Computed values

PW91 gives AlScBr₂Cl₄ (No. 2) (remark: doubtful: it includes the strain energy of another functional's geometry) an energy of mixing from ScAlCl6 and ScAlBr6 in the R-3 structure of 8.668 meV/atom.